Calculated properties

HfZr3Re8 [P3m1, trigonal] by r2SCAN => electronic DOS in a window of about ±0.4 eV centered on the Fermi energy 0.842 states/eV per atom, ΔE_mix vs. P63/mmc HfRe2 and P63/mmc ZrRe2 0.289 meV atom⁻¹
Ga7AsSb6 [Imm2], S substituting for Sb (site 3 of 3), 1 in 12 by r2SCAN => theoretical occupied-unoccupied gap 0.000 eV